First-principles data

DFT-r2SCAN predicts that the (211) surface of KCo3Os4O12 in Im-3 has a surface energy of 1.3 J/m2.

DFT-r2SCAN predicts that tetragonal vanadium iron carbide V<sub>2</sub>Fe<sub>2</sub>C in P4/nmm has a formation energy of -0.3 eV/atom.

DFT-r2SCAN predicts that hexagonal intermetallic TaCo<sub>3</sub>Ru<sub>4</sub> in P-6m2 has a volume of 13 Å³/atom.

DFT-PBEsol gives tetragonal intermetallic FeCoAl<sub>2</sub> in P4/mmm a formation energy of -0.5 eV/atom.

r2SCAN+U gives rhombohedral iron chromium oxide FeCrO<sub>3</sub> in R-3 a bulk modulus of 222 GPa.

DFT-r2SCAN predicts that cubic intermetallic Ti<sub>2</sub>VMn(221) surface in Fm-3m has a surface energy of 2.0 J/m2.

DFT-r2SCAN gives monoclinic gallium iridium oxide Ga<sub>2</sub>IrO<sub>5</sub> in C2/c a volume of 10 Å³/atom.

DFT-r2SCAN predicts that tetragonal intermetallic GdCo in I4<sub>1</sub>/amd has a lead of the best altermagnetic order over the best other of -27.1 meV per magnetic atom.

r2SCAN+U gives monoclinic BaMo<sub>2</sub>(P<sub>2</sub>O<sub>7</sub>)<sub>2</sub> in C2/c a shear modulus of 43 GPa and a Young's modulus of 105 GPa.

r2SCAN+U predicts that monoclinic Cu<sub>3</sub>MgSi<sub>4</sub>O<sub>12</sub> in P2/m has a volume of 12 Å³/atom.

r2SCAN+rVV10 gives Mn5CP2 in C2/m (remark: the magnetic order is undecided) a largest atomic moment of 3.08 μB, a magnetisation of 1.60 T, a size of the spin polarisation at Fermi level of 21 % and a lead of parallel spins over the best other order of 4 meV per magnetic atom.

r2SCAN+U gives monoclinic NaYCoWO<sub>6</sub> in P2<sub>1</sub> a largest atomic moment of 2.61 μB, a magnetisation of 0.00 T and a lead of parallel spins over the best other order of -3 meV per magnetic atom.